Computed values

Crystal, Symmetry, Case, Method, Remark, Surface energy per unit area [J m⁻²]
IrN2 (iridium pernitride), "P21/c, monoclinic", "(010) surface, 4.9 Å thin film", rMS-RPBEl, doubtful: it includes the strain energy of another functional's geometry, 0.7
Rh2Sb, "Pnma, orthorhombic", "(100) surface, 11.4 Å thin film", r2SCAN+D3(BJ)-ATM, -, 1.5
HfPdNiAl, "P-3m1, trigonal", "(10-10) surface, 10.8 Å thin film", DFT-r2SCAN, -, 2.4
SrCaAg2, P4/mmm, "(110) surface, 5.3 Å film", DFT-HSE06, doubtful: it includes the strain energy of another functional's geometry, 0.5
LiTl2GaF6, "P-3m1, trigonal", "(11-20) surface, 11.7 Å thin film", HSEsol, doubtful: it includes the strain energy of another functional's geometry, 0.1
CaLa2Ru, C2/m, "(100) surface, 6.3 Å film", DFT-r2SCAN, -, 0.4
Rb2KRhCl6, P-3m1, "(11-20) surface, 10.5 Å film", PET-OMat-S+D3(BJ) (machine-learned potential), -, 0.2
Ba2Pt2Al, R-3m, "(11-20) surface, 8.7 Å film", SevenNet-0 (machine-learned potential), -, 0.4